Calculated properties

* ScHf₄N₄ (I4/m), tellurium dissolved at low concentration: r²SCAN solution energy of Te 3.19 eV, solution energy of Te at the solubility limit 4.87 eV, Te impurity relaxation volume Ω_rel 14.9 Å^3
* ordered Hf₀.₅Zr₁.₅N (P-3m1), tellurium dissolved at low concentration: r²SCAN solution energy of Te 0.64 eV, solution energy of Te at the solubility limit 2.61 eV, Te impurity relaxation volume Ω_rel 7.7 Å^3
* B20 NiSi (P213), dilute Te solute: r²SCAN solution energy of Te 3.49 eV, solution energy of Te at the solubility limit 3.59 eV, Te impurity relaxation volume Ω_rel 15.0 Å^3